When KLiO₄Zn₃ in Cm, No. 8 ((001) in-plane biaxial strain of +0.5%) is calculated with PBEsol, the electron band mass is 0.28 m_0.
When YAgSe2 in C2/m (+3% biaxial strain in the (100) plane) is calculated with PET-MAD-S 1.6 (machine-learned potential), the strain-induced change in total energy is 11.70 meV per atom and the average of the two in-plane principal stresses (tension taken as positive) is 2.295 GPa.
We ran r2SCAN on Au₆InSb in Pmm2, No. 25 (uniaxial [100] strain of -1.5%) (remark: doubtful: the k-mesh, or the interpolation on it, may be too coarse) and found that its electronic DOS in a window of about ±0.2 eV centered on the Fermi energy is 0.301 states/eV per atom.
We ran r2SCAN+SOC on AgAu₃Nb₆ in Amm2, No. 38 and found that its enthalpy of formation is -0.1 eV/atom.
We ran PBEsol on Gd₂InPd₆ in P3̄m1, No. 164 (+1.5% strain along [0001], no Poisson relaxation) and found that its ⟨d_NN⟩ is 2.685 Å, its shortest Gd–neighbor distance in the first coordination shell is 2.938 Å and its maximum first-shell Gd–neighbour separation r_max is 3.532 Å.
We ran v2-sregTM on AgBiCuF₈ in Cm, No. 8 and found that its magnetic moment per atom is 0.1 μB per atom.
We ran r2SCAN+SOC on ScTiPbN in P-6m2 and found that its electronic DOS in a window of about ±0.4 eV centered on the Fermi energy is 0.539 states/eV per atom and its total energy with respect to the P3̄m1 configuration with 0% unlike-atom pairs is 15.57 meV per atom.
We ran PBEsol on Ga₂Nb₃W₃ in R32, No. 155 and found that its electronic DOS in a window of about ±0.2 eV centered on the Fermi energy is 1.014 states/eV per atom.
When Co₃Mo₂ in R3̄m, No. 166 (same cell size and shape as Fe₂Co₃) is calculated with PBEsol+DMFT, the largest persistent d-electron local moment in the paramagnet is 0.666 μ_B, the largest instantaneous d-electron local moment is 1.748 μ_B and the quasiparticle mass enhancement is 1.679.
When Au₂Cu₅Ni in Pmmm, No. 47 is calculated with MS2, the electronic DOS in a window of about ±0.2 eV centered on the Fermi energy is 0.383 states/eV per atom.
We ran PBEsol on ordered In₀.₅Al₀.₅P₀.₅As₀.₅ in Pmn2₁, No. 31 and found that its atomic volume is 24 A^3/atom.
When Br₃ClCs₂Ge in Immm, No. 71 ((001) in-plane biaxial strain of -2%) is calculated with vdW-DF-C09, the directionally averaged hole effective mass (harmonic mean) is 0.169 m_0.